Computed values

When magnesium at a Σ7 (321)[-111] symmetrical tilt grain boundary in face-centered cubic copper (substituting for Cu, 1.05 solute atoms per nm²) is calculated with LAK + Landauer transport (remark: the same calculation in r2SCAN missed its lab check on pure metals' clean boundaries; may not be converged), the segregation-induced change in GB specific resistance is -0.017 fΩ m², the specific resistance is 0.145 fΩ m², the average probability of electron reflection is 14.2 % and the Landauer–Büttiker conductance per unit area is 0.9799 ×10¹⁵ S/m².
We ran PBEsol + Landauer transport on the bcc-W Σ5 (001) twist grain boundary containing B (interstitial, 1.99 solute atoms per nm²) (remark: the same calculation in r2SCAN missed its lab check on pure metals' clean boundaries; may not be converged) and found that its segregation-induced change in GB specific resistance is -0.020 fΩ m², its specific resistance is 1.87 fΩ m², its average probability of electron reflection is 64.4 % and its Landauer–Büttiker conductance per unit area is 0.3437 ×10¹⁵ S/m².
We ran PBEsol + Landauer transport on Sc at the Σ11(332)[1-10] STGB in bcc Mo (substituting for Mo, 1.07 solute atoms per nm²) (remark: the same calculation in r2SCAN missed its lab check on pure metals' clean boundaries; may not be converged) and found that its segregation-induced change in GB specific resistance is -0.023 fΩ m², its specific resistance is 0.862 fΩ m², its average probability of electron reflection is 51.8 % and its Landauer–Büttiker conductance per unit area is 0.6010 ×10¹⁵ S/m².
We ran LAK + Landauer transport on Ni at the (11-24)[1-100] symmetric tilt grain boundary in hcp Ru (substituting for Ru, 1.55 solute atoms per nm²) (remark: the same calculation in r2SCAN missed its lab check on pure metals' clean boundaries; may not be converged) and found that its segregation-induced change in GB specific resistance is -0.004 fΩ m², its specific resistance is 0.745 fΩ m², its average probability of electron reflection is 56.9 % and its Landauer–Büttiker conductance per unit area is 0.7630 ×10¹⁵ S/m².
We ran r²SCAN + Landauer transport on manganese substituting for Sc at the Σ11 (113)[1-10] symmetric tilt grain boundary in L1₂ Al$_3$Sc (0.9 solute atoms per nm²) (remark: this method missed its lab check on pure metals' clean boundaries; what a magnetic solute adds depends strongly on the functional; may not be converged) and found that its segregation-induced change in GB specific resistance is -0.050 fΩ m², its specific resistance is 1.69 fΩ m², its average probability of electron reflection is 49.1 % and its Landauer–Büttiker conductance per unit area is 0.2909 ×10¹⁵ S/m².
When Ru solute at the fcc Rh Σ3 (112)[1-10] STGB (substituting for Rh, 1.41 solute atoms per nm²) is calculated with PBEsol + Landauer transport (remark: the same calculation in r2SCAN missed its lab check on pure metals' clean boundaries; the solute hardly binds there; the solute's site lies off the boundary plane; may not be converged), the segregation-induced change in GB specific resistance is 0.012 fΩ m², the specific resistance is 0.397 fΩ m², the average probability of electron reflection is 47.7 % and the Landauer–Büttiker conductance per unit area is 1.200 ×10¹⁵ S/m².
When Ta substituting for Al at the Σ9 (221)[1-10] symmetric tilt grain boundary in CsCl-type NiAl (4.06 solute atoms per nm²) is calculated with PBEsol + Landauer transport (remark: the same calculation in r2SCAN missed its lab check on pure metals' clean boundaries; a lower structure may exist; may not be converged), the segregation-induced change in GB specific resistance is 0.34 fΩ m², the specific resistance is 1.40 fΩ m², the average probability of electron reflection is 59.8 % and the Landauer–Büttiker conductance per unit area is 0.4273 ×10¹⁵ S/m².
We ran PBEsol + Landauer transport on Ti at the Σ5 (001) twist grain boundary in fcc Al (substituting for Al, 1.25 solute atoms per nm²) (remark: the same calculation in r2SCAN missed its lab check on pure metals' clean boundaries; the solute changed the boundary's structure; may not be converged) and found that its segregation-induced change in GB specific resistance is 0.131 fΩ m², its specific resistance is 0.354 fΩ m², its average probability of electron reflection is 35.3 % and its Landauer–Büttiker conductance per unit area is 0.9972 ×10¹⁵ S/m².